First-principles data

Task: estimate the ωB97X-D3(BJ) result for gaseous MoF5(NiPr2)⁻ (doublet, anion of: (diisopropylamido)pentafluoromolybdenum).
Answer: length of the shortest bond between central Mo and ligand F 1.886 Å, center-to-ligand d_max(Mo–F) 1.945 Å, internuclear separation R(Mo–N) 1.943 Å, minimum bond angle θ(F–Mo–F) 86 degrees, largest ∠F–Mo–F 177 degrees and smallest F–Mo–N bond angle 90 degrees